First-principles data

| Formula | System | Method | Remark | ΔE$_r$ (each adsorbed species calculated separately) [eV] |
|---|---|---|---|---|
| O$_2$ dissociation (O$_2$* → 2 O*) on Ir(111) with 1.9 preadsorbed CH$_2$CHCH$_2$ per nm² | lateral cell area: 1.03 nm² | optB88-vdW//rev-vdW-DF2 | not checked against measurements | -2.20 |
| bond-breaking step that turns adsorbed AlH$_2$I into adsorbed AlHI plus hydrogen adatom on Al/Rh-terminated RhAl(110) | - | optB88-vdW//rev-vdW-DF2 | this method puts whole depositions too far uphill; a bond is so stretched that an adsorbate may be little more than its pieces | -0.17 |